intermetallic Mg6CuGa [Amm2, orthorhombic], [100]–[010] shear strain: +0.75% by r2SCAN meta-GGA → mean distance to the nearest neighbour 2.941 Å, shortest distance from Ga to its first shell of neighbours 2.955 Å, longest distance from Ga to its first shell of neighbours 3.119 Å
intermetallic Ti2Co3NiAl10 [Amm2, orthorhombic], ε = +1.6% along [010], all other strain components zero by r2SCAN meta-GGA → mean distance to the nearest neighbour 2.480 Å, shortest distance from Al to its first shell of neighbours 2.388 Å, longest distance from Al to its first shell of neighbours 2.986 Å